First-principles data

| compound | system | theory | remark | result |
|---|---|---|---|---|
| dimerized Si(100)-(2×1) surface saturated with one Cl atom per dimer atom | reaction Hf(NEtMe)4 → Hf(NEtMe)3* + NEtMe* (opening one of the surface's Si-Si bonds; Hf(NEtMe)4 = tetrakis(ethylmethylamido)hafnium), in-plane cell area 1.18 nm², pressure of the gas 10 Pa | transition-state theory on HSE06-D3(BJ)//r2SCAN+rVV10 | r2SCAN+rVV10 missed its lab check on sticking probabilities; a higher saddle may lie on the way; a lower path may exist; an electron probably moves on adsorption; crowded by its periodic images; the product can fall back, so it assumes a further step that takes 1 s; with estimated vibrations | log10 of the net rate per site in s⁻¹, ignoring competing reactions (150 °C) -36.6; log10 of the net rate per site in s⁻¹, ignoring competing reactions (250 °C) -33.4; log10 of the net rate per site in s⁻¹, ignoring competing reactions (350 °C) -31.2; log10 of the net rate per site in s⁻¹, ignoring competing reactions (450 °C) -29.6 |
| non-crystalline HfO2 with 6.7 surface OH groups per square nanometer | reaction O-H* + CoCp(CO)2 → O-Co(CO)2* + CpH (CoCp(CO)2 = dicarbonyl(cyclopentadienyl)cobalt), simulation cell cross-section 1.19 nm² | r2SCAN+rVV10 | this method missed its lab check on barriers; one patch of a glass that a learned potential made; other bonds change too; the saddle may be that of another motion | activation barrier (from the adsorbed state) 2.00 eV; transition-state energy (relative to the separated reactants) 0.99 eV |
| clean W(110) | reaction [C4H9S]* + MoCl5 → Cl* + [C4H9S]MoCl4 at a full inhibitor layer of butanethiol (bound by BuSH → C4H9S* + ½ H2; 6.1 per nm²), less one molecule per cell,, simulation cell cross-section 1.48 nm² | r2SCAN+rVV10 | not checked against measurements; from a constrained structure, not a true saddle; the reference layer relaxed to a lower form; the top may be a constrained point on the way into the layer | transition-state energy (relative to the separated reactants) -1.21 eV |
| Si0.5Ge0.5(100)-(2×1), with one H on each dimer atom | reaction Ge-H* + Hf(NEtMe)4 → Ge-Hf(NEtMe)3* + HNEtMe (Hf(NEtMe)4 = tetrakis(ethylmethylamido)hafnium), 1.22 nm² cell, gas at 10 Pa | transition-state theory on optB88-vdW//r2SCAN+rVV10 | r2SCAN+rVV10 missed its lab check on sticking probabilities; crowded by its periodic images; one random arrangement of the alloy | log10 of the net rate per site in s⁻¹, ignoring competing reactions (150 °C) 4.1; log10 of the net rate per site in s⁻¹, ignoring competing reactions (250 °C) 3.9; log10 of the net rate per site in s⁻¹, ignoring competing reactions (350 °C) 3.2; log10 of the net rate per site in s⁻¹, ignoring competing reactions (450 °C) 2.4 |
| clean (100)-oriented TiN surface | reaction MoO2Cl2 → MoO2Cl2* (between the inhibitors) at a full inhibitor layer of butanoic acid (bound by nPrCOOH → C4H7O2* + ½ H2; 5.6 per nm²), less one molecule per cell,, in-plane cell area 1.78 nm², pressure of the gas 10 Pa | transition-state theory on rev-vdW-DF2//r2SCAN+rVV10 | not checked against measurements; from a constrained structure, not a true saddle; the adsorbed precursor is ionized, so this holds only at about one per cell; the product can fall back, so it assumes a further step that takes 1 s; the top may be a constrained point on the way into the layer; with estimated vibrations | log10 of the net rate per site in s⁻¹, ignoring competing reactions (250 °C) 0.3; log10 of the net rate per site in s⁻¹, ignoring competing reactions (400 °C) -3.1; log10 of the net rate per site in s⁻¹, ignoring competing reactions (550 °C) -5.3 |
| hydroxylated hexagonal La2O3(0001), with 10.0 OH per nm² | reaction MoO2Cl2 → MoO2Cl* + Cl* at a full inhibitor layer of butanethiol (bound by BuSH + OH* → C4H9S* + H2O; 5.8 per nm²), less one molecule per cell,, 1.20 nm² cell, gas at 10 Pa | transition-state theory on rev-vdW-DF2//r2SCAN+rVV10 | not checked against measurements; from a constrained structure, not a true saddle; in the adsorbed product the ligand only bridges to the surface; the product can fall back, so it assumes a further step that takes 1 s; the slab has a lower form; the surface has many forms, and lower ones may exist; the top may be a constrained point on the way into the layer; the top of the way in, as none of the reaction's own was located; with estimated vibrations | log10 of the net rate per site in s⁻¹, ignoring competing reactions (250 °C) -10.1; log10 of the net rate per site in s⁻¹, ignoring competing reactions (400 °C) -11.1; log10 of the net rate per site in s⁻¹, ignoring competing reactions (550 °C) -11.7 |
| non-crystalline SiO2 with 4.1 surface OH groups per square nanometer | reaction O-H* + HfCl4 → O-HfCl3* + HCl at a full inhibitor layer of phenylphosphonic acid (bound by PhPO3H2 + OH* → PC6H6O3* + H2O; 3.4 per nm²), less one molecule per cell,, simulation cell cross-section 1.45 nm² | r2SCAN+rVV10 | one patch of a glass that a learned potential made; the slab has a lower form | Bader charge of the reacting O atom at the transition state -1.53 e; Bader charge of the reacting H atom at the transition state 0.39 e; Bader charge of the reacting Hf atom at the transition state 2.56 e; Bader charge of the reacting Cl atom at the transition state -0.37 e |
| wurtzite-type CoO(0001) surface with a bridging OH coverage of 5.7 nm⁻² (model of the native oxide of Co) | reaction Ru(EtCp)2 → C14H17Ru* + H* (by C-H scission, and then H2O leaves to the gas; Ru(EtCp)2 = bis(ethylcyclopentadienyl)ruthenium) at a full inhibitor layer of (dimethylamino)trimethylsilane (bound by SiMe3(NMe2) + H* → SiC3H9* + C2H7N; 2.8 per nm²), simulation cell cross-section 1.40 nm² | rev-vdW-DF2//r2SCAN+rVV10 | not checked against measurements; from a constrained structure, not a true saddle; the highest top is that of the by-product's leaving; the true top may be higher; this method nearly closes the oxide's gap | transition-state energy (relative to the separated reactants) 2.37 eV; activation barrier (from the adsorbed state) 2.92 eV; energy of an earlier top, at which the bonds change (relative to the separated reactants) 1.99 eV |
| amorphous Al2O3 with 7.2 OH per nm² | reaction O-H* + Hf(OiPr)4 → O-Hf(OiPr)3* + iPrOH (Hf(OiPr)4 = tetraisopropoxohafnium), 2.22 nm² cell, gas at 10 Pa | transition-state theory on HSE06-D3(BJ)//r2SCAN+rVV10 | r2SCAN+rVV10 missed its lab check on sticking probabilities; a lower path may exist; one patch of a glass that a learned potential made; the slab has a lower form | log10 of the reverse rate constant in s⁻¹ (250 °C) 7.8 |
| β-Si3N4(0001) with 6.0 Si-H and 6.0 NH per nm² | reaction N-H* + Ru(EtCp)2 → N-Ru(EtCp)* + EtCpH (Ru(EtCp)2 = bis(ethylcyclopentadienyl)ruthenium), 1.50 nm² cell, gas at 10 Pa | transition-state theory on optB88-vdW//r2SCAN+rVV10 | r2SCAN+rVV10 missed its lab check on sticking probabilities; with estimated vibrations | log10 of the rate constant of the reaction from the adsorbed state in s⁻¹ (250 °C) -14.8 |
| clean Mo(110) | reaction MoF6 → MoF4* + F* + F* at a full inhibitor layer of ethanol (bound by EtOH → C2H5O* + ½ H2; 5.9 per nm²), in-plane cell area 1.54 nm², pressure of the gas 10 Pa | transition-state theory on optB88-vdW//r2SCAN+rVV10 | not checked against measurements; an upper limit; the adsorbed precursor is ionized, so this holds only at about one per cell; the inhibitors move aside, over an unknown barrier; with estimated vibrations | log10 of the net rate per site in s⁻¹, ignoring competing reactions (250 °C) 4.2; log10 of the net rate per site in s⁻¹, ignoring competing reactions (400 °C) 4.1; log10 of the net rate per site in s⁻¹, ignoring competing reactions (550 °C) 4.1 |
| bare Ru(0001) | reaction RuO4 → RuO3* + O* at a full inhibitor layer of ethanethiol (bound by EtSH → C2H5S* + ½ H2; 6.3 per nm²), 1.57 nm² cell, gas at 10 Pa | transition-state theory on optB88-vdW//r2SCAN+rVV10 | not checked against measurements; each molecule is taken to wait as the bound ion; from a constrained structure, not a true saddle; the adsorbed precursor is ionized, so this holds only at about one per cell; the inhibitors move aside, over an unknown barrier; the rate leaves out the wait in a deeper state, so may be far too fast; the top may be a constrained point on the way into the layer; with estimated vibrations | log10 of the net rate per site in s⁻¹, ignoring competing reactions (350 °C) 2.3 |
| hydroxylated monoclinic ZrO2(-111), with 4.5 bridging OH per nm², carrying the product of O-H* + MoO2(acac)2 → O-MoO2(acac)* + Hacac | H2 adsorbed, in-plane cell area 1.33 nm², pressure of the gas 10 Pa | transition-state theory on rev-vdW-DF2//r2SCAN+rVV10 | not checked against measurements | log10 of the equilibrium fractional coverage by the intact molecule, ignoring reactions (250 °C) -8.1 |
| amorphous MoO3 with 4.1 OH/nm² (model of the native oxide on Mo) | reaction [C4H12NSi]* + Ru(tmm)(CO)3 → [C4H12NSi]Ru(tmm)(CO)2* + CO (Ru(tmm)(CO)3 = tricarbonyl(trimethylenemethane)ruthenium) at a full inhibitor layer of bis(dimethylamino)dimethylsilane (bound by SiMe2(NMe2)2 + H* → SiC4H12N* + C2H7N; 2.0 per nm²), less one molecule per cell,, in-plane cell area 1.46 nm², pressure of the gas 10 Pa | transition-state theory on optB88-vdW//r2SCAN+rVV10 | not checked against measurements; from a constrained structure, not a true saddle; its electronic state is in doubt; one patch of a glass that a learned potential made; with estimated vibrations | log10 of the net rate per site in s⁻¹, ignoring competing reactions (150 °C) -10.0; log10 of the net rate per site in s⁻¹, ignoring competing reactions (250 °C) -8.3; log10 of the net rate per site in s⁻¹, ignoring competing reactions (350 °C) -7.2 |
| AlN(0001), with NH2 on three in four of the top Al atoms and NH3 on the rest, carrying the product of Ru(PhEt)(Et-chd) → Ru(PhEt)* + Et-chd | reaction Ru(PhEt)* + H2 → Ru(H2)* + PhEt (with the co-reactant's H-H bond parted), simulation cell cross-section 1.00 nm² | r2SCAN+rVV10 | not checked against measurements; a higher saddle may lie on the way; a lower path may exist; the polar slab has an unscreened field; the precursor's own reaction is doubtful | transition-state energy (relative to the separated reactants) 0.85 eV |
| bare Cu(111) | reaction C2F3O2* + H2O → CF3COOH + OH* at a full inhibitor layer of CF3COOH (bound by CF3COOH → C2O2F3* + ½ H2; 6.1 per nm²), 1.48 nm² cell | r2SCAN+rVV10 | - | Bader charge of the reacting H atom at the transition state 0.67 e |